r2SCAN+rVV10 run on Re adatom on freestanding h-BN (monolayer) with a four-atom pore, made by removing one N and its three neighbours, with all 6 rim atoms replaced by O, at the saddle point for penetration through the sheet finished: atom–sheet distance, measured from the sheet's mid-plane = 0.03 Å, Bader charge on the Re atom = 0.19 e, Hirshfeld-partitioned spin magnetization on Re = 4.46 μ_B, spin moment of the whole cell (N↑ − N↓) = 5 μ_B, closest Re–O distance = 2.62 Å, closest Re–B distance = 2.98 Å
ωB97X-D3(BJ) run on gaseous Y(NH2)3⁺, doublet, cation of: triamidoyttrium finished: zero-point vibrational energy (ZPVE) = 1.986 eV
PBEsol run on Ru2Al3 (space group I4/mmm), Os2Al3 structure, under uniaxial tensile stress along [001] finished: true stress σ at a tensile strain of 1% = 2.17 GPa, true stress σ at a tensile strain of 2.5% = 4.99 GPa, true stress σ at a tensile strain of 5% = 8.59 GPa, true stress σ at a tensile strain of 7.5% = 11.2 GPa, true stress σ at a tensile strain of 10% = 13.2 GPa, true stress σ at a tensile strain of 12.5% = 14.7 GPa
HSE06-D3(BJ)//r2SCAN+rVV10 run on Si(100)-(2×1):H, one H per surface dimer atom, reaction Si-H* + Hf(NEt2)4 → Si-Hf(NEt2)3* + HNEt2 (ligand exchange on a hydrogen-ended surface), lateral cell area of 1.18 nm² (remark: not checked against measurements; a lower path may exist; crowded by its periodic images) finished: Ea from the adsorbed state = 0.65 eV, ETS − E(separated reactants) = -0.47 eV, reverse activation energy from the adsorbed products = 0.34 eV
HSE06 run on monoclinic HfO2 (space group P21/c), Mn on Hf's site, charge +2, spin 5/2, about C1 symmetry, nucleus: O with 1 Mn at 2.01 Å and 3 Hf at 2.21 to 2.58 Å, 2.01 Å from the atom with the most spin finished: isotropic hyperfine parameter a for ¹⁷O = -3.36 MHz, anisotropic ¹⁷O hyperfine coupling constant b (A∥ = a + 2b) = -3.47 MHz, quadrupolar coupling constant χ of oxygen-17 = -3.04 MHz, asymmetry of the EFG tensor = 0.79, spin density integrated over the atom's Voronoi cell = 0.088 electrons, l = 0 projected spin population in the atom's PAW sphere = 0.002 electrons
HSE06 (relaxed in HSE06) run on interstitial O in amorphous In-Ga-Zn oxide (In:Ga:Zn = 3:2:1), at a site where it rests at charge 0 as a peroxide ion, with O bonded to Zn at 2.10 Å, In at 2.13 Å, In at 2.37 Å, and O bonded to Ga at 2.08 Å, In at 2.27 Å, In at 2.58 Å (remark: a learned potential made the glass; not checked against measurements, and a related check on crystals missed; one site in one model) finished: E_CBM - E(0/-) = 0.21 eV, E_CBM - E(-/2-) = 1.31 eV, E(0/2-) - E_VBM = 1.53 eV, E(0/-) - E_VBM = 2.08 eV, E(-/2-) - E_VBM = 0.98 eV
harmonic transition-state theory on optB88-vdW//rev-vdW-DF2 run on reaction of adsorbed Mo(NH3)Br4 to form adsorbed Mo(HBr)(NH2)Br3 at the molybdenum/nitrogen-terminated (001) face of beta-phase Mo2N (remark: the same calculation in rev-vdW-DF2 missed its lab check on barriers) finished: lg(k_fwd/s⁻¹) at 200 °C = -1.7, lg(k_fwd/s⁻¹) at 300 °C = 0.7, lg(k_fwd/s⁻¹) at 400 °C = 2.3, log10 of the reverse rate constant in s⁻¹ at 300 °C = 10.2
rev-vdW-DF2//r2SCAN+rVV10 run on AlN(10-10) with NH2 on every surface Al and H on every surface N, one per atom, reaction N-AlMe(OiPr)* + H → N-Al(OiPr)* + CH4 (ligand's removal by a hydrogen atom; following N-H* + AlMe2(OiPr) → N-AlMe(OiPr)* + CH4; the grafted Al is bonded to one N and one NH2 of the surface), lateral cell area of 0.93 nm² (remark: not checked against measurements) finished: Ea from the adsorbed state = 0.82 eV, ETS − E(separated reactants) = 0.50 eV, reverse activation energy from the adsorbed products = 2.06 eV
r2SCAN run on amorphous InGaZnO4 of low density (5.24 g/cm³), In atom (bonded to 5 O; 3.63 Å from the defect) at interstitial H (charge -1; as H on metal; nearest metals Ga at 1.6 Å, Zn at 2.4 Å, Zn at 2.4 Å, Zn at 2.8 Å and In at 3.0 Å) (remark: such values missed their lab check, which had only other elements; a learned potential made the glass; usually not the lowest form at this charge) finished: C_Q (e²qQ/h) of ¹¹⁵In = 263 MHz, asymmetry ηQ of the quadrupole coupling tensor = 0.23
rev-vdW-DF2 run on reaction Ru(CH2CHCHCH2)(PhEt)* → Ru(CH2CHCHCH2)* + PhEt* on Ru(0001) precovered with 3.8 NH per nm², 1.59 nm² cell, PhEt: ethylbenzene (remark: this method missed its lab check on clean surfaces' barriers; the clean surface was searched harder than the layer; the top lies below the separated reactants or products) finished: TS energy shift, covered minus clean surface, gas-referenced = 1.15 eV
rev-vdW-DF2 run on adsorbed cyclo[C(CH2CH3)CH2CH2CHCH] on the Si-terminated CoSi2(111) surface finished: shortest C-Si distance (adsorbate C, surface Si) = 1.98 Å, longest carbon-carbon bond length in the adsorbate = 1.55 Å
B2GP-PLYP-D3(BJ)//ωB97X-D3(BJ) run on gas-phase dissociative ionization e⁻ + Ge(O)Me2 → GeMe2 + O⁺ + 2 e⁻ (remark: not checked against measurements; a structure keeps a stray imaginary mode) finished: thermochemical onset at 0 K = 18.48 eV
r2SCAN run on bcc W(110) / Ti-terminated C49 TiSi2(010) junction, lowest layer listed first, 9 and 5 surface cells matched, strain within 1.8%, close-packed rows parallel (remark: this method missed its lab check; an idealized interface; a lower structure may exist) finished: work of adhesion between lower W and upper TiSi2 = 4.23 J m-2
r2SCAN run on amorphous In-Ga-Zn-O (In:Ga:Zn = 1:2:1), 12 O atoms (those within 4 Å of the defect) at an O vacancy (charge +2; the missing O was bonded to 2 Ga and 1 Zn; nearest metals Zn at 2.2 Å, Ga at 2.3 Å, Ga at 2.6 Å, Zn at 3.3 Å and Zn at 3.5 Å) (remark: not checked against measurements; a learned potential made the glass; without the cell's charged background, about 0.2 eV higher per unit of positive charge) finished: initial-state ⟨EB(defect) − EB(no defect)⟩ for the O 1s level of the same atoms = 0.19 eV
transition-state theory on ωB97M(2)//PBE0-D3(BJ) with Lindemann falloff run on the gas-phase reaction SiH2Br2 → SiBr2 + H2 (remark: the same calculation in ωB97M-V missed its lab check on main-group rates) finished: log10 of the rate constant in s⁻¹ at 300 °C in 100 Pa of N2 = -14.1
r2SCAN-D4//ωB97X-D3(BJ) run on gas-phase electron-impact dissociative ionization e + SiHClBrI → SiHClI⁺ + Br + 2e (remark: not checked against measurements) finished: thermochemical onset at 0 K = 11.45 eV
PBE0-D3(BJ)//ωB97X-D3(BJ) run on gaseous ClCO, name: chloroformyl radical (remark: not checked against measurements) finished: VIE = 10.28 eV, VEA = 1.33 eV, AEA (anion consists of loosely bound fragments) = 3.03 eV, vertical detachment energy of the anion (weakly bound fragments) = 3.68 eV
r2SCAN + spin-orbit coupling + Boltzmann transport with a constant mean free path run on YNiAl (space group P-62m), r2SCAN-optimized geometry (remark: the same calculation in r2SCAN missed its lab check; a component's sign depends on the scattering that is assumed; so anisotropic that a polycrystal's value can lie far from the mean) finished: normal Hall coefficient at 295 K (low field along a, negative for n-type conduction) = 0.781 ×10⁻¹⁰ m³/C, ordinary weak-field Hall coefficient at 295 K with the field along the c axis (negative for electron-like carriers) = -0.157 ×10⁻¹⁰ m³/C, orientation-averaged normal Hall coefficient at 295 K (low field, negative for n-type conduction) = 0.468 ×10⁻¹⁰ m³/C
r2SCAN run on amorphous In-Ga-Zn-O (In:Ga:Zn = 2:1:1), O atom (bonded to 3 In and 1 Ga; 3.07 Å from the defect) at interstitial H (charge +1; as a hydroxyl; nearest metals Zn at 2.4 Å, Ga at 2.5 Å, In at 2.7 Å, Zn at 2.8 Å and Ga at 3.1 Å) (remark: not checked against measurements; a learned potential made the glass; without the cell's charged background, about 0.2 eV higher per unit of positive charge; with the core hole its sign may differ) finished: initial-state O 1s binding energy relative to the average for oxygen in the defect-free film = -0.07 eV, initial-state chemical shift of the O 1s XPS binding energy from the same atom's defect-free value = 0.06 eV
r2SCAN+rVV10 run on niobium atom replacing molybdenum in a free-standing 2H-MoS2 monolayer (remark: such values missed their lab check) finished: E(+/0) - E_VBM = -0.29 eV, E_CBM - E(+/0) = 2.06 eV, ε(+1/0) vs. vacuum = -6.45 eV, E(0/-) - E_VBM = 0.54 eV, E_CBM - E(0/-) = 1.23 eV, ε(0/-1) vs. vacuum = -5.62 eV
HSE06 + Boltzmann transport with a constant mean free path run on CaPdAl (space group Pbcm), r2SCAN cell and atomic positions, with b > a > c (remark: the same calculation in r2SCAN missed its lab check; so anisotropic that a polycrystal's value can lie far from the mean) finished: apparent Hall density at T = 295 K based on the magnitude of the average RH = 1.02 ×10²² cm⁻³, Hall mobility per nm of mean free path at 295 K = 2.87 cm² V⁻¹ s⁻¹
r2SCAN+rVV10 run on a shorted capacitor of tetragonal (P4mm) KNbO3 (001) between Pd(001) electrodes, 17 cation planes thick, ending in NbO2, fcc Pd strained to fit the film, abrupt single-domain model, at the interface that the polarization points toward (remark: not checked against measurements) finished: d(outermost film cations–first electrode plane) = 2.07 Å, electrode rumpling (first atomic layer) = 0.00 Å, total Bader charge in the interface-side half of the electrode slab = -0.70 e/nm², average atoms-in-molecules (AIM) charge q(O) of the film's outermost oxygen = -1.16 e, Δz_max of the film's O beyond its outermost cations = -0.12 Å
r2SCAN+rVV10 run on amorphous Si3N4 with 4.3 NH2 and 4.3 NH per nm², SiH2I2 adsorbed, 1.16 nm² cell (remark: one patch of a glass that a learned potential made; the adsorbed molecule has a nearly broken bond; the slab has a lower form) finished: closest Si···N contact, Si of the molecule to N of the surface = 1.88 Å, percentage elongation of the most stretched Si-I bond of the adsorbate = 21 %, total Bader charge of the adsorbed molecule = -0.01 e
rev-vdW-DF2 on r2SCAN+rVV10 geometries run on one Ga atom on a free-standing octahedral (1T) SnS2 monolayer missing one S atom from the upper face and a nearest S atom from the lower face (remark: the same calculation in r2SCAN+rVV10 missed its lab check; may not be converged) finished: energy of the transition state for crossing the sheet, with the free atom as zero = -1.28 eV, energy at the through-sheet saddle point with respect to an adatom on the defect-free sheet = 1.13 eV